Formula & Space group & Case & Method & Calculated VBM–CBM gap [eV] \\
\hline
TiSnS2Se2 & Imm2 & - & MS0 & 0.00 \\
Mg3CdZn4Se8 & P3m1 & - & DFT-HSE06 & 2.13 \\
Al$_{2}$Ga$_{2}$N$_{3}$As & P3m1, no. 156 & P = 20 GPa & DFT-HSE06 & 0.00 \\
AlB2-type ZrB2 & P6/mmm & - & AM05 & 0.00 \\